| Compound | Case | Method | Remark | Result |
|---|---|---|---|---|
| clean (0001) surface of ruthenium | reaction HfCp(NMe2)3 → Hf(C5H5)(NMe2)2* + NMe2* (HfCp(NMe2)3 = (cyclopentadienyl)tris(dimethylamido)hafnium) at a full inhibitor layer of 1,3-dimethylimidazol-2-ylidene (bound by IMe → C5H7N2* + ½ H2; 3.8 per nm²), less one molecule per cell,, 1.57 nm² cell | rev-vdW-DF2//r2SCAN+rVV10 | not checked against measurements; a product has no bond to the surface, and might desorb | reaction energy to the adsorbed products, relative to the separated reactants 1.04 eV |
| dissociation of adsorbed CH3NH2 into adsorbed CH2NH2 and H on Mo(111) | - | rev-vdW-DF2 | not checked against measurements | reaction energy at infinite separation of the adsorbed species -0.29 eV |